DFT results

formula, space group, system, method, remark, result
one Au atom adsorbed on free-standing monolayer h-BN with a six-atom (one-ring) hole whose 6 rim atoms are each capped by one H, -, at the top of the penetration barrier, r2SCAN+rVV10, -, distance from the sheet's mid-plane 0.26 Å; Bader charge of Au -0.09 e; Hirshfeld moment of Au 0.48 μB; net spin moment 1 μB; shortest Au-H distance 2.01 Å; deformation energy of the sheet 0.48 eV
o-HfO2, Pca2_1, "C_O center, charge +3, spin 1/2, on the O site with 4 Hf at a mean 2.18 Å, about C1 symmetry, nucleus: Hf with 7 O at 2.02 to 2.28 Å, 3.21 Å from the atom with the most spin", PBEsol on HSE06 geometries, the electron may be partly the host's own, net spin on the atom (in its Voronoi cell) 0.014 electrons
a-Ga2O3, -, "O atom (of a hydroxyl; neighbours Ga at 1.88 Å (which has 5 O), Ga at 2.08 Å (6 O); H at 0.968 Å; 0.97 Å from the defect) at interstitial H (charge -1; as a hydroxyl; nearest metals Ga at 2.4 Å, Ga at 2.4 Å, Ga at 2.8 Å, Ga at 3.2 Å and Ga at 3.4 Å)", r2SCAN ΔSCF, "a learned potential made the glass; metals trap two of the electrons, and in HSE06 such forms are almost never as stable as charge +1; includes a lasting rearrangement of the glass; without the cell's charged background, about 0.2 eV higher per unit of positive charge", core-level O 1s binding-energy shift (relative to its element's mean in the defect-free film) 0.87 eV
the gas-phase ion-pair formation e⁻ + c-C3F6 → C3F5⁺ (SMILES F[C]1C(F)(F)C1(F)F) (rearranged) + F⁻ + e⁻, -, parent molecule: hexafluorocyclopropane, B2GP-PLYP-D3(BJ)//ωB97X-D3(BJ), not checked against measurements, thermochemical threshold energy at 0 K 8.04 eV
amorphous WO3 with 4.1 OH/nm² (model of the native oxide on W), -, "reaction C2H5O* → C2H4 + O* + H* at a full inhibitor layer of ethanol (bound by EtOH + OH* → C2H5O* + H2O; 3.4 per nm²), surface cell area 1.46 nm²", r2SCAN+rVV10, "may be too low, as electrons probably enter the slab's coarsely sampled conduction band; one patch of a glass that a learned potential made", length of the new H-O bond in the product 0.97 Å
Ge-I, -, B_Ge center, DFT-r2SCAN, -, "distance from the B atom to its nearest neighbour, Ge (charge -1) 2.16 Å; displacement of the B atom from the lattice site (charge -1) 0.04 Å"
the gas-phase dissociation CF3CH2OH → CF2CH2OH + F, -, "parent molecule: 2,2,2-trifluoroethanol", PBE0-D3(BJ)//ωB97X-D3(BJ), not checked against measurements, bond dissociation energy at 0 K 5.26 eV
clean anatase TiO2(101), -, "etch step SF6(g) → F (on 1 Ti) + SF5 (on 1 O) (SF6 breaking its S-F bond), 1.16 nm² supercell", transition-state theory on rev-vdW-DF2//r2SCAN+rVV10, not checked against measurements, "log10 of the rate of crossing the barrier in s⁻¹ (from the gas at 1 Torr, per free site, 25 °C) -31.9; log10 of the rate of crossing the barrier in s⁻¹ (from the gas at 1 Torr, per free site, 250 °C) -17.0; log10 of the rate of crossing the barrier in s⁻¹ (from the gas at 1 Torr, per free site, 600 °C) -8.9; log10 of the rate constant of crossing the barrier in s⁻¹ (from the adsorbed state, 25 °C) -24.6; log10 of the rate constant of crossing the barrier in s⁻¹ (from the adsorbed state, 250 °C) -8.6"
hydroxylated α-Al2O3(0001) with 15.3 bridging OH/nm², -, "reaction O-H* + SiH3(NSi2H6) → O-SiH3* + disilazane (first ligand exchange), 1.37 nm² supercell", rev-vdW-DF2//r2SCAN+rVV10, not checked against measurements, "adsorption energy before reaction (negative if bound) -0.55 eV; reaction energy (from the separated reactants to the separated products) -0.33 eV; reaction energy (from the separated reactants to the separated products, at the best site found) -0.55 eV; reaction energy (from the separated reactants to the adsorbed products, before desorption) -1.13 eV; desorption energy of the gaseous product 0.79 eV"
cubic Y2O3, Ia-3, "interstitial Si, with the pure elements as reservoirs", r2SCAN with HSE06 band edges, a lower state may be missing; an unsure finite-size correction; not checked against measurements, formation energy with Fermi level in mid gap 0.64 eV; most stable charge with Fermi level in mid gap 4 e
the gas-phase ion-pair formation e⁻ + MoI5 → MoI4⁺ + I⁻ + e⁻, -, -, PBE0-D3(BJ)//ωB97X-D3(BJ), not checked against measurements, thermochemical threshold energy at 0 K 5.69 eV
"surface reaction Nb(CH3)Cl2_ads → NbCl2_ads + CH3_ads on NbSi2(10-12), Si termination", -, -, rev-vdW-DF2, this method missed its lab check; the surface itself rearranges, activation barrier from the adsorbed reactant 0.70 eV
the reaction CHNH2* → NH2* + CH* on Co/Si-terminated CoSi(100), -, -, rev-vdW-DF2, -, C-N distance in the transition state (breaking bond) 2.09 Å; magnitude of the transition state's imaginary frequency (rigid slab) 424 cm-1; net Bader charge on the adsorbate in the transition state -1.41 e; zero-point correction to the forward barrier -0.13 eV
amorphous oxide with a metal composition of In:Ga:Zn = 5:1:6, -, "O atom (neighbours Ga at 1.87 Å (which has 3 O), Zn at 2.00 Å (4 O), In at 2.22 Å (6 O); 2.89 Å from the defect) at an O vacancy (charge +1; the missing O was bonded to 1 In, 1 Ga and 1 Zn; nearest metals Ga at 1.8 Å, Zn at 2.1 Å, In at 2.4 Å, Zn at 3.3 Å and Zn at 3.8 Å)", LAK on r2SCAN geometries, a learned potential made the glass; it may ionize in a larger cell; this form is never the stable one in HSE06, net s spin on the atom (in its PAW sphere) 0.007 electrons; net p spin on the atom (in its PAW sphere) 0.055 electrons
the second transition state in the aqueous cleavage of the Si-N bond of Si(NH2)3-NH2 (a cluster model of silicon nitride) by F⁻, -, "3 further explicit waters, etchant at 1 mol/L, associative path; at this point: H transfer", B3LYP-D4/C-PCM, -, Si-N distance (bond to the leaving group) 1.905 Å; magnitude of the imaginary frequency 1033 cm-1
an isolated pair of neutral Na and As atoms, -, "lowest electronic state found, relative to the separate atoms", scalar-relativistic CCSD(T), not checked against measurements, interaction energy (0.2 Å apart) 6958.9 eV; interaction energy (0.25 Å apart) 4422.4 eV; interaction energy (0.3 Å apart) 2898.7 eV; interaction energy (0.35 Å apart) 1966.5 eV; interaction energy (0.4 Å apart) 1375.4 eV; interaction energy (0.45 Å apart) 990.5 eV
the aqueous cleavage of the Ge-O bond of Ge(OH)3-OSiH3 (a cluster model of SiGe's oxide) by H2O2 (keeping its O-O bond), -, "3 further explicit waters, etchant at 1 mol/L, associative path", ωB97M-V/SMD//B3LYP-D4, this method missed its lab check, "Gibbs energy of the reactant complex relative to the separated reactants (25 °C) 21.9 kJ/mol; Gibbs energy of the first transition state relative to the separated reactants (Ge-O forms and H transfer, 25 °C) 51.1 kJ/mol; Gibbs energy of the intermediate relative to the separated reactants (adduct, 25 °C) 48.7 kJ/mol; Gibbs energy of the second transition state relative to the separated reactants (Ge-O breaks and H transfer, 25 °C) 70.9 kJ/mol; Gibbs energy of the product complex relative to the separated reactants (25 °C) 40.9 kJ/mol"
Hf2Pd2In, P4/mbm, -, DFT-r2SCAN, not checked against measurements; the lattice has imaginary phonons at 295 K in one or more functionals, share of the projected density of states at the Fermi level (Hf s orbitals) 4 %; share of the projected density of states at the Fermi level (Hf p orbitals) 3 %; share of the projected density of states at the Fermi level (Hf d orbitals) 59 %; share of the projected density of states at the Fermi level (Pd s orbitals) 2 %; share of the projected density of states at the Fermi level (Pd p orbitals) 5 %; share of the projected density of states at the Fermi level (Pd d orbitals) 14 %
W at the Σ5 (310)[001] symmetric tilt grain boundary in fcc Ir, -, "substituting on the most compressed Ir site, one solute atom per 0.94 nm²", DFT-r2SCAN, this method missed its lab check, segregation energy from a substitutional site in bulk Ir (negative if bound) -0.32 eV
the gas-phase reaction Rh(Me-amd)(cod) + H2 → RhH(cod) + HMe-amd, -, "Me-amd: N,N'-dimethylacetamidinato, cod: 1,5-cyclooctadiene", r2SCAN-D4//PBE0-D3(BJ), not checked against measurements, reaction enthalpy at 298 K 142.7 kJ/mol
gaseous GaH3(NCMe), -, name: (acetonitrile)trihydridogallium, ωB97M-V without VV10//ωB97X-D3(BJ), not checked against measurements, mean static electronic polarizability 9.83 Å³
N occupying the oxygen site in underdense a-InGaZnO4 (ρ = 5.53 g cm⁻³), -, "O site with d(O–Ga) = 1.90 Å and d(O–In) = 2.25, 2.25, 2.32 Å in the defect-free cell", HSE06 (relaxed in HSE06), "a learned potential made the glass; not checked against measurements, and a related check on crystals missed; one site in one model", transition level below conduction band (+1/0) 0.66 eV; transition level below conduction band (0/-1) 0.91 eV; transition level above valence band (+1/-1) 1.82 eV; transition level above valence band (+1/0) 1.95 eV; transition level above valence band (0/-1) 1.69 eV
"wz-AlN containing Mg and Hf at overall cation-site fractions of 25% and 25%, with both dopants limited to every other (0001) cation layer", -, "monodomain state, Al24Mg12Hf12N48 cell at its equilibrium lattice parameters", DFT-PBEsol, not checked against measurements, "piezoelectric constant e33 2.18 C/m²; piezoelectric constant e31 -0.56 C/m²; piezoelectric constant e15 -0.36 C/m²; piezoelectric constant e31,f of a clamped film -1.99 C/m²"
Sc in place of Al paired with Sc in place of Al at the 180° domain wall on (21-30) in wurtzite AlN, -, "an IDB* with a kink every 2½ cells, whose step moves those kinks, charge 0, defect at (0.333, 0.667, 0) and (-0.667, 0.667, 0) of the non-polar parent's cell, one defect per 82 Å² of wall", r2SCAN on r2SCAN+rVV10 geometries, not checked against measurements, binding energy to the wall (positive if they attract) 0.063 eV; size of its energy difference between the two domains 0.000 eV